Calculated properties

Within r2SCAN+rVV10, a shorted capacitor of wurtzite Al0.67Sc0.33N (0001) between Pt(111) electrodes (8 cation planes thick, ordered alloy with zigzag chains of the rarer cation, fcc Pt strained to fit the film, abrupt single-domain model, polarized from bottom to top, with one added N atom in the bottom electrode, one per 55 Å², neutral cell) (remark: not checked against measurements) is found to have a distance from the added N to the nearest Pt after relaxation of 1.94 Å.